Simulation summary

Crystal	Case	Method	Remark	Initial-state gallium 1s core-electron binding energy minus its mean value in the film without defects [eV]	Initial-state Ga 1s core-level binding energy shift relative to the same atom in the defect-free structure [eV]
non-crystalline InGaZnO₄ formed by cooling at 270 kelvin per picosecond	Ga atom (bonded to 4 O; 3.77 Å from the defect) at an O vacancy (charge 0; the missing O was bonded to 2 In and 1 Ga; nearest metals Ga at 1.7 Å, In at 2.0 Å, In at 2.5 Å, Zn at 2.9 Å and In at 3.0 Å)	DFT-r2SCAN	not checked against measurements; a learned potential made the glass; with the core hole its sign may differ	-0.03	-0.06